Simulation summary

crystal; case; method; remark; result
gas-phase reaction Mo(CO)5(thf) → Mo(CO)5 + THF; thf: tetrahydrofuran; a collision-limit estimate on PBE0-D3(BJ); not checked against measurements; "log10 of an upper bound on the high-pressure rate constant in s⁻¹ (200 °C) 7.1; log10 of an upper bound on the high-pressure rate constant in s⁻¹ (300 °C) 9.1; log10 of an upper bound on the high-pressure rate constant in s⁻¹ (400 °C) 10.5"
gas-phase reaction SiCl3(NHMe) → SiCl3 + NHMe; -; a collision-limit estimate on PBE0-D3(BJ); not checked against measurements; "log10 of an upper bound on the high-pressure rate constant in s⁻¹ (200 °C) -26.5; log10 of an upper bound on the high-pressure rate constant in s⁻¹ (300 °C) -18.6; log10 of an upper bound on the high-pressure rate constant in s⁻¹ (400 °C) -13.0"
the gas-phase reaction SiMe(OH)3 → Si(OH)3 + Me; -; a collision-limit estimate on ωB97M-V//PBE0-D3(BJ); not checked against measurements; "log10 of an upper bound on the high-pressure rate constant in s⁻¹ (200 °C) -27.5; log10 of an upper bound on the high-pressure rate constant in s⁻¹ (300 °C) -19.6; log10 of an upper bound on the high-pressure rate constant in s⁻¹ (400 °C) -14.0"
gas-phase reaction YCp3(CO) → YCp3 + CO; -; a collision-limit estimate on ωB97M(2)//PBE0-D3(BJ); not checked against measurements; log10 of an upper bound on the high-pressure rate constant in s⁻¹ (200 °C) 12.6